Computed values

With Boltzmann equation in r2SCAN, we obtain for chalcopyrite-type zinc germanium phosphide a ratio of coherence conductivity κ_c to total lattice thermal conductivity κ_L at 300 K (BTE with the r2SCAN functional) of 0.50 %, a κ_L,max/κ_L,min (r2SCAN, 300 K) of 1, a lattice thermal conductivity along the least conductive direction at 300 K (r2SCAN) of 41.52 W/m·K, a mode-averaged phonon linewidth normalized by frequency at 300 K with the r2SCAN meta-GGA of 0.7 % and an isotropic average of the lattice thermal conductivity tensor at 300 K (Boltzmann transport, r2SCAN meta-GGA) of 41.57 W/m·K. Measurements on it find a thermal conductivity of 0.35 W/(cm K), or 35 W/(m K) (chalcopyrite, single crystal).

With Boltzmann equation in r2SCAN, we obtain for wurtzite beryllium oxide a ratio of coherence conductivity κ_c to total lattice thermal conductivity κ_L at 300 K (BTE with the r2SCAN functional) of 0.03 %, a κ_L,max/κ_L,min (r2SCAN, 300 K) of 1.01, a lattice thermal conductivity along the least conductive direction at 300 K (r2SCAN) of 377.05 W/m·K, a mode-averaged phonon linewidth normalized by frequency at 300 K with the r2SCAN meta-GGA of 0.2 % and an isotropic average of the lattice thermal conductivity tensor at 300 K (Boltzmann transport, r2SCAN meta-GGA) of 379.65 W/m·K. Measurements on it find a thermal conductivity of 260 W/(m K) (ceramic, 293 K).

With Boltzmann equation in r2SCAN, we obtain for Mg2CdO3 in P-3m1 a ratio of coherence conductivity κ_c to total lattice thermal conductivity κ_L at 300 K (BTE with the r2SCAN functional) of 3.72 %, a lattice thermal conductivity anisotropy ratio κ_max/κ_min at 300 K (BTE, r2SCAN) of 1.46, a minimum principal component of κ_ph(300 K) from the BTE at the r²SCAN level of 7.99 W/m·K, a mean fractional phonon linewidth at T = 300 K from r²SCAN Boltzmann transport calculations of 1.88 % and an isotropic average of the lattice thermal conductivity tensor at 300 K (Boltzmann transport, r2SCAN meta-GGA) of 10.44 W/m·K.

With Boltzmann equation in r2SCAN, we obtain for Sc3GaO6 in Cmc21 a ratio of coherence conductivity κ_c to total lattice thermal conductivity κ_L at 300 K (BTE with the r2SCAN functional) of 15.32 %, a lattice thermal conductivity anisotropy ratio κ_max/κ_min at 300 K (BTE, r2SCAN) of 1.71, a lattice thermal conductivity along the least conductive direction at 300 K (r2SCAN) of 3.27 W/m·K, a mean fractional phonon linewidth at T = 300 K from r²SCAN Boltzmann transport calculations of 2.36 % and an isotropic average of the lattice thermal conductivity tensor at 300 K (Boltzmann transport, r2SCAN meta-GGA) of 4.47 W/m·K.

With Boltzmann equation in r2SCAN, we obtain for ZrSi2O6 in C2/c a ratio of coherence conductivity κ_c to total lattice thermal conductivity κ_L at 300 K (BTE with the r2SCAN functional) of 3.72 %, a lattice thermal conductivity anisotropy ratio κ_max/κ_min at 300 K (BTE, r2SCAN) of 1.64, a lattice thermal conductivity along the least conductive direction at 300 K (r2SCAN) of 7.43 W/m·K, a mean fractional phonon linewidth at T = 300 K from r²SCAN Boltzmann transport calculations of 1.19 % and an isotropic average of the lattice thermal conductivity tensor at 300 K (Boltzmann transport, r2SCAN meta-GGA) of 9.25 W/m·K.

Calculations on aluminum telluride in Cc with Boltzmann equation in r2SCAN yield a ratio of coherence conductivity κ_c to total lattice thermal conductivity κ_L at 300 K (BTE with the r2SCAN functional) of 1.59 %, a κ_L,max/κ_L,min (r2SCAN, 300 K) of 1.59, a lattice thermal conductivity along the least conductive direction at 300 K (r2SCAN) of 2.68 W/m·K, a mode-averaged phonon linewidth normalized by frequency at 300 K with the r2SCAN meta-GGA of 0.9 % and an isotropic average of the lattice thermal conductivity tensor at 300 K (Boltzmann transport, r2SCAN meta-GGA) of 3.27 W/m·K.

With Boltzmann equation in r2SCAN, we obtain for pyrite-type MgSe2 in Pa-3 a ratio of coherence conductivity κ_c to total lattice thermal conductivity κ_L at 300 K (BTE with the r2SCAN functional) of 2.38 %, a lattice thermal conductivity anisotropy ratio κ_max/κ_min at 300 K (BTE, r2SCAN) of 1.00, a minimum principal component of κ_ph(300 K) from the BTE at the r²SCAN level of 6.42 W/m·K, a mean fractional phonon linewidth at T = 300 K from r²SCAN Boltzmann transport calculations of 1.27 % and a κ_l,avg at T = 300 K (r²SCAN) of 6.4 W/m·K.

Calculations on pyrite-type magnesium ditelluride with Boltzmann equation in r2SCAN+rVV10 yield a ratio of coherence conductivity κ_c to total lattice thermal conductivity κ_L at 300 K (BTE with the r2SCAN functional) of 2.00 %, a lattice thermal conductivity anisotropy ratio κ_max/κ_min at 300 K (BTE, r2SCAN) of 1.00, a minimum principal component of κ_ph(300 K) from the BTE at the r²SCAN level of 4.39 W/m·K, a mean fractional phonon linewidth at T = 300 K from r²SCAN Boltzmann transport calculations of 1.40 % and a mean phonon thermal conductivity κ_ph at 300 K calculated using r2SCAN with van der Waals corrections of 4.4 W/m·K.